DFT results

rev-vdW-DF2//r²SCAN+rVV10 run on amorphous SiO2 slab with an areal density of 4.1 OH per nm², etch step (*O)3Si(OH) + HF(g) + NH3(g) → (*O)2SiF(OH) + *OH + NH3(g) (HF breaking the Si-O back bond, with NH3 as the proton's relay), starting geometry around one Si atom: Si-O bonds of 1.60, 1.63, 1.64 and 1.64 Å, in a cell of 1.45 nm² (remark: not checked against measurements; one patch of a glass that a learned potential made; one site of one small amorphous model; the surface is metastable, as it has a lower form) finished: co-adsorption energy of both molecules before reaction (negative if bound) = -1.81 eV, reaction energy (from the separated reactants to the separated products) = -0.71 eV, reaction energy (from the separated reactants to the separated products, at the best site found) = -1.55 eV, reaction energy (from the separated reactants to the adsorbed products, before desorption) = -1.41 eV
RPBE//r²SCAN+rVV10 run on Si(111) terminated with one H per outermost Si atom, etch step (*Si)GeH2Cl + HF(g) + H2O(g) → *SiH + GeH2ClF(g) + H2O(g) (HF breaking the last Ge-Si back bond, with H2O as the proton's relay), 1.15 nm² surface cell (remark: not checked against measurements) finished: co-adsorption energy of both molecules before reaction (negative if bound) = -0.35 eV, reaction energy (from the separated reactants to the separated products) = -0.35 eV, reaction energy (from the separated reactants to the adsorbed products, before desorption) = -0.21 eV, desorption energy of both gaseous products = -0.14 eV